Calculated properties

When a neutral Hf vacancy (site 2 of 2) in Hf4ZnInN2 (space group P-6m2) (32-atom cell) is calculated with DFT-PBEsol, the density of states N(E) averaged over approximately EF ± 0.4 eV is 0.399 states/eV per atom.

We ran r²SCAN+rVV10 on the (010) facet of monoclinic HfZrCoSi₂ (space group C2/m, #12) (7.7 Å thin film) and found that its density of states N(E) averaged over approximately EF ± 0.2 eV is 0.833 states/eV per atom.

We ran DFT-r2SCAN on tetragonal WFe₃Si₂ (space group P4/mmm, #123) and found that its average volume per atom is 11 Å³/atom.

We ran r²SCAN+rVV10 on MnSbTe (space group P3m1) and found that its calculated VBM–CBM gap is 0.0 eV.

We ran DFT-r2SCAN on Gd on the Cd site in rocksalt cadmium sulfide (1 of 16 replaced) (remark: doubtful) and found that its energy of substitution is -3.5 eV.

When neutral Ar at an interstitial site in tetragonal CdIn₂GeN₄ (space group I-42m, #121) (calculated in a cell of 32 atoms) is calculated with DFT-r2SCAN, the maximum host-atom displacement is 1.196 Å.

We ran rVV10 on neutral antisite Ti on the Sn sublattice in trigonal TiSnS₄ (space group P-3m1, #164) (pure-element reservoirs, 36-atom supercell) and found that its energy of formation is -2.4 eV.

When N on the O site (site 4 of 8) in monoclinic CdZnGeO₄ (space group Cm, #8) (doped with 6.25% nitrogen) is calculated with DFT-PBEsol, the total spin magnetic moment of the cell is 1 μ_B and the maximum local spin moment is 0.425 μ_B.